| formula | symmetry | method | reflectance (450 nm) [%] | reflectance (550 nm) [%] | reflectance (633 nm) [%] | reflectance (650 nm) [%] |
|---|---|---|---|---|---|---|
| tetragonal Rh2Zr3 | P4/mmm, tetragonal | r2SCAN | 41 | 53 | 61 | 63 |